First-principles data

## MgCd2ZnS3Te in Pm
HSE06 results
remark: doubtful: it includes the strain energy of another functional's geometry
energy of mixing from Cd3ZnS3Te and Mg3ZnS3Te in the Pm structure: 6.359 meV/atom